DFT results

Compound, Symmetry, Case, Functional, Cell volume per atom [Å^3/atom]
cubic MnGa, "P213, cubic", at 10 GPa, DFT-r2SCAN, 13.3